COOH adsorbed on Ru(0001) precovered with 5.9 CO per nm², 1.02 nm² cell; rev-vdW-DF2; shortest bond from adsorbate O to surface Ru 2.13 Å; shortest bond from adsorbate C to surface Ru 2.06 Å; longest O-C bond length within the adsorbate 1.32 Å; O-H bond length within the adsorbate 0.99 Å